DFT results

With Ziman's formula (on r2SCAN's electron-phonon coupling, with PBEsol's spin-orbit correction), we obtain for PtTeSe (P3m1) (spin-orbit: if heavy) a d ln ρe-ph/dT at T = 300 K (r2SCAN, SOC-corrected where applicable) of 0.352 % per K. Calculations on HfTi3OsIr3Sb4 (R3m) (spin-orbit: if heavy) with Ziman's formula (on r2SCAN's electron-phonon coupling, with PBEsol's spin-orbit correction) yield a d ln ρe-ph/dT at T = 300 K (r2SCAN, SOC-corrected where applicable) of 0.376 % per K. Calculations on Ta3As2Se (P-62m) (spin-orbit: if heavy) with Ziman's formula (on r2SCAN's electron-phonon coupling, with PBEsol's spin-orbit correction) yield a d ln ρe-ph/dT at T = 300 K (r2SCAN, SOC-corrected where applicable) of 0.361 % per K. With Ziman's formula (on r2SCAN's electron-phonon coupling, with PBEsol's spin-orbit correction), we obtain for ZrPdPt2 (Cmcm) (spin-orbit: if heavy) a d ln ρe-ph/dT at T = 300 K (r2SCAN, SOC-corrected where applicable) of 0.356 % per K. With Ziman's formula (on r2SCAN's electron-phonon coupling, with PBEsol's spin-orbit correction), we obtain for HfTaAl6 (P4/mmm) (spin-orbit: if heavy) a d ln ρe-ph/dT at T = 300 K (r2SCAN, SOC-corrected where applicable) of 0.399 % per K. With Ziman's formula (on r2SCAN's electron-phonon coupling, with PBEsol's spin-orbit correction), we obtain for Hf3Be2Ge2 (Immm) (spin-orbit: if heavy) a d ln ρe-ph/dT at T = 300 K (r2SCAN, SOC-corrected where applicable) of 0.387 % per K. Calculations on TaPt2 (Cmcm) (spin-orbit: if heavy) with Ziman's formula (on r2SCAN's electron-phonon coupling, with PBEsol's spin-orbit correction) yield a d ln ρe-ph/dT at T = 300 K (r2SCAN, SOC-corrected where applicable) of 0.345 % per K. Calculations on Ac4InTe3 (Pm-3m) with Ziman's formula (on r2SCAN's electron-phonon coupling, with PBEsol's spin-orbit correction) yield a d ln ρe-ph/dT at T = 300 K (r2SCAN, SOC-corrected where applicable) of 0.342 % per K.